DFT results

Calculations on AgCa2Cu2 (C2/c) with r²SCAN yield a volume per atom of 21.2 Å3/atom. With r2SCAN+U, we obtain for Bi2NiO8Ru (Cmmm) a dE_g/dP of 22.7 meV/GPa, a theoretical dE_g/d ln V of -3.55 eV, a theoretical change in the smallest direct energy gap per unit volumetric strain of -3.12 eV, a d ln M/d ln V of 0.86 and a K of 157 GPa. With r²SCAN, we obtain for CaYZnAl (P4mm) an EFG V_zz (Ca) of -0.74 ×10²¹ V/m², a quadrupole asymmetry parameter for calcium of 0.00, an unsigned quadrupole coupling constant (QCC) of Ca of 0.733 MHz, a highest-frequency Ca NQR line of 0.157 MHz, an EFG V_zz (Y) of 2.83 ×10²¹ V/m² and a quadrupole asymmetry parameter for yttrium of 0.00. With r²SCAN, we obtain for Zr4CSe5 (C2/m) an unscreened Drude plasma frequency ħω_p of 2.69 eV, a minimum unscreened plasma energy over polarizations of 1.56 eV, an energy of the lowest plasmon mode of 0.94 eV, a photon-energy span of the clear window above the plasmon of 0.00 eV, a total solar absorptance of an opaque surface of 62 % and a T_lum (film thickness 10 nm) of 32 %.